Simulation summary

- loss of I⁻ from CClI$_3$ on gas-phase electron attachment to leave neutral CClI$_2$: CCSD(T)//ωB97X-D3(BJ) (remark: not checked against measurements) E$_{th}$ (thermochemical, 0 K) -1.36 eV